DFT results

formula; symmetry; functional; result
FeNi₁₂In₃; P4/mmm; DFT (r2SCAN); "average atomic basin volume of nickel from Bader analysis 11.9 Å³; average atomic basin volume of iron from Bader analysis 10.2 Å³; average atomic basin volume of indium from Bader analysis 14.0 Å³"
LaTh₄Se₅; C2/m; r2SCAN+rVV10; "average atomic basin volume of lanthanum from Bader analysis 22.8 Å³; average atomic basin volume of thorium from Bader analysis 24.2 Å³; average atomic basin volume of selenium from Bader analysis 28.7 Å³"
AgIn₃; Pm3̄m; DFT (r2SCAN); "average atomic basin volume of silver from Bader analysis 22.8 Å³; average atomic basin volume of indium from Bader analysis 26.1 Å³"
Ti₅AlTe₂; I4/mcm; DFT (r2SCAN); "average atomic basin volume of titanium from Bader analysis 13.0 Å³; average atomic basin volume of aluminum from Bader analysis 20.3 Å³; average atomic basin volume of tellurium from Bader analysis 28.2 Å³"
KBrF₂; R3̄m; DFT (r2SCAN); "average atomic basin volume of potassium from Bader analysis 20.8 Å³; average atomic basin volume of bromine from Bader analysis 37.5 Å³; average atomic basin volume of fluorine from Bader analysis 16.2 Å³"
Ba₂Au₅Zn₅; Pmmm; DFT (r2SCAN); "average atomic basin volume of barium from Bader analysis 25.9 Å³; average atomic basin volume of gold from Bader analysis 23.7 Å³; average atomic basin volume of zinc from Bader analysis 16.5 Å³"
Rb₂Li₂CeTe₄; C2/m; r2SCAN+rVV10; "average atomic basin volume of rubidium from Bader analysis 30.1 Å³; average atomic basin volume of lithium from Bader analysis 3.9 Å³; average atomic basin volume of cerium from Bader analysis 21.4 Å³; average atomic basin volume of tellurium from Bader analysis 53.0 Å³"
Ca5PdPt2; I4/mcm; DFT (r2SCAN); "average atomic basin volume of calcium from Bader analysis 16.1 Å³; average atomic basin volume of palladium from Bader analysis 50.9 Å³; average atomic basin volume of platinum from Bader analysis 37.0 Å³"